Calculated properties

Hf2Zr2MnFe3 [P4mm, no. 99], 2:2 superlattice by HSE06 hybrid DFT => total magnetic moment per atom 0.6 μB/atom
MnCdSe2 [P-3m1], 3 + 3 superlattice by DFT (PBEsol) (remark: not the ground state) => total magnetic moment per atom 1.1 μB/atom
Mn2VSi [F-43m, no. 216] by HSE06 hybrid DFT (remark: doubtful) => total magnetic moment per atom 0.2 μB/atom
FePdNi2 [P4/mmm, no. 123] by WC => total magnetic moment per atom 1.2 μB/atom
Hf2MnNi2 [Immm, no. 71] by DFT (PBEsol) => total magnetic moment per atom 0.5 μB/atom
SrFeO2 [Cmcm] by HISS => total magnetic moment per atom 1.0 μB/atom
AgFeCl3I [P1] by DD-RSH-CAM => total magnetic moment per atom 0.8 μB/atom
Fe3Co3Pt2 [P21/m, no. 11], 2:2 superlattice by r2SCAN meta-GGA => total magnetic moment per atom 1.8 μB/atom